lutetium iridium germanide LuIrGe (Pnma, No. 62)
functional: r2SCAN meta-GGA
volumetric mass density: 13.70 g/cm^3
energy relative to competing phases: -45 meV atom⁻¹
cohesion energy: 6.13 eV per atom
Fermi-level density of states: 0.28 per eV per atom

strontium zinc iodide Sr2Zn2I (R-3m, No. 166)
functional: r2SCAN+rVV10
volumetric mass density: 4.70 g/cm^3
cohesion energy: 2.54 eV per atom
Fermi-level density of states: 0.48 per eV per atom

HfZrO4 (I-4m2)
functional: DFT (PBEsol)
volumetric mass density: 6.57 g/cm^3

intermetallic Nb5Ga3 (I4/mcm, No. 140)
functional: r2SCAN meta-GGA
volumetric mass density: 8.32 g/cm^3
energy relative to competing phases: 10 meV atom⁻¹
cohesion energy: 5.50 eV per atom
Fermi-level density of states: 0.52 per eV per atom

calcium beryllium carbide CaBeC (P4/nmm, No. 129)
functional: r2SCAN meta-GGA
volumetric mass density: 2.34 g/cm^3
cohesion energy: 4.61 eV per atom
Fermi-level density of states: 0.264 per eV per atom

lead cadmium titanium oxide PbCd5Ti7O20 (P1, No. 1)
functional: DFT-LDA
volumetric mass density: 6.62 g/cm^3

vanadium hydride V2H (P-4m2, No. 115)
functional: r2SCAN meta-GGA
volumetric mass density: 5.88 g/cm^3
energy relative to competing phases: 38 meV atom⁻¹
cohesion energy: 4.04 eV per atom
Fermi-level density of states: 0.69 per eV per atom

AgBiCl6Cs2 double perovskite (Fm-3m, No. 225)
functional: r2SCAN+rVV10
volumetric mass density: 4.29 g/cm^3
energy relative to competing phases: -18 meV atom⁻¹
cohesion energy: 3.16 eV per atom